fcc Rh Σ11 (113)[1-10] symmetric tilt grain boundary containing Ti solute, solute on the Rh site 2.3 Å away from the interface plane, boundary area of 0.84 nm² per solute atom by DFT-r2SCAN (remark: this method missed its lab check) -> segregation energy ΔE_seg from a bulk Rh substitutional site (negative if bound) 0.03 eV